DFT (r2SCAN) predicts that MnPd$_{2}$Pt$_{2}$Zn$_{3}$ [Pmmm] has a bulk modulus K of 173 GPa.